Computed values

1. orthorhombic CsPbBr3: HSE06 calculated band gap 3.7 eV
2. TiO2 (P6222), (10-11) surface, 3.9 Å film: LAK conduction band minimum below the vacuum level 4.7 eV; vs measured: TiO2 (rutile, P42/mnm): electron affinity = 4 eV (single crystal, derived from Au barrier height, assuming effective mass 9 m0, Au Schottky barrier)
3. In2AsSb (P3m1): PET-OMAD-S (machine-learned potential) formation energy per atom -0.1 eV per atom
4. Fe2CoPt (Cmcm), (001) surface, 6.1 Å film: PBEsol net spin moment 2.1 μ_B/atom